First-principles data

1. clean W(110) surface versus an a-TiO2 surface with 4.1 OH groups per nm², initial uptake of tetrakis(dimethylamido)hafnium after the inhibitor butanal (100 Pa; a layer with a one-molecule gap in each cell wherever it stays), 10 Pa precursor partial pressure: transition-state theory on optB88-vdW//r²SCAN+rVV10 (no better than guessing on published processes) (remark: r2SCAN+rVV10 missed its lab check on sticking probabilities; first steps on ideal surfaces, not a film's selectivity; one patch of a glass that a learned potential made; the limits are for a further step that takes 1 s or no time; this approach missed its lab check on selectivity; uptake on TiO2 is rough; uptake on W(110) may be too high) log10 uptake-rate ratio, W(110) over TiO2, at 150 °C (lower bound) -5.0, log10 uptake-rate ratio, W(110) over TiO2, at 250 °C (lower bound) -6.1, log10 uptake-rate ratio, W(110) over TiO2, at 350 °C (lower bound) -6.8, upper end of the range of log10(rate on W(110) / rate on TiO2) for uptake at 150 °C -2.7, upper end of the range of log10(rate on W(110) / rate on TiO2) for uptake at 250 °C -4.3, upper end of the range of log10(rate on W(110) / rate on TiO2) for uptake at 350 °C -5.3